We ran DD-RSH-CAM on the point defect Ar_i in cuprite Cu2O (remark: a lower state may be missing; a further charge may be stable; this method missed its lab check) and found that its only thermodynamically stable charge state is 0.00 e.
We ran DD-RSH-CAM on Ga on Al's site in In3AlAs4 [P-43m] (an ordered alloy) and found that its only thermodynamically stable charge state is 0.00 e.